Calculated properties

crystal & symmetry & system & functional & work function [eV] \\
\hline
Sc₃Te₄ (scandium telluride) & #12 & (001) surface, 18.8 Å film & HSE06 & 4.52 \\
Cu-In-Sn compound Cu₂InSn & #59 & (100) surface, 6.1 Å film & r2SCAN & 4.22 \\
VHf₂NbC₄ (vanadium hafnium niobium carbide) & #12 & (010) surface, 7.9 Å film & optB88-vdW & 3.91 \\
La-Ir-Ag compound La₂IrAg & #166 & (11-20) surface, 8.4 Å film & HISS & 3.20 \\
ScZrSi (scandium zirconium silicide) & #129 & (100) surface, 4.0 Å film & WC & 2.38 \\
CaNi2SiAs & I4mm & (100) surface, 7.9 Å film & r2SCAN & 4.14 \\
TaMoSe₄ (tantalum molybdenum selenide) & - & chlorine incorporated on the selenium sublattice (next to 3 Ta) in a sheet, 1 in 24 & r²SCAN+SOC & 5.21 \\
W-Cu-Al compound WCuAl & #151 & (0001) surface, 10.6 Å film & rMS-RPBEl & 4.43 \\